Calculated properties

compound, symmetry, system, method, calculated E_gap [eV]
(100) MoPt3 surface, I4/mmm, 5.8 Å film, HSE06, 0.00
(11-20) GaAl3As2Sb2 surface, P3m1, 10.4 Å film, MS1, 1.32
(110) Ti3Co2Cu surface, P4/mmm, 4.2 Å film, r²SCAN, 0.00
CeTeCl, -, "film, in (001) orientation,, about 8 Å thick", TASK, 0.00